Task: estimate the PBE0-D3(BJ) on r2SCAN+rVV10 geometries result for the reaction In-O + NH3 → In-NH2 + H-O of one molecule with one In-O bond in amorphous-phase In2O3 (for a single typical 2.24 Å bond, target In 6-fold coordinated by O, leaving O 4-fold by In at 99°, 100° and 103° to the bond) (remark: the same calculation in r2SCAN+rVV10 missed its lab check on reaction energies; a learned potential made the glass; other bonds change too; the search is unsure in glasses with a metal; the attacked bond doesn't fully break; includes a lasting rearrangement of the glass).
Answer: energy of the product minus that of the free molecule plus the empty glass 1.59 eV

Task: estimate the HSE06 result for a Si dangling bond (Si₂Ge back-bonds) near the interface of HfO2/SiO2 with Si0.75Ge0.25(001) strained to the Si lattice (0.4 Å into the Si0.75Ge0.25 from interface 1, the upper (001) face of Si0.75Ge0.25 against SiO2, total charge 0, reaction: Si-H + H′2 → Si-H′ + HH′) (remark: one path at one site in one model; more than one step, with one saddle converged; this method missed its lab check).
Answer: TS energy vs. isolated neutral passivated site + H2(g) 2.60 eV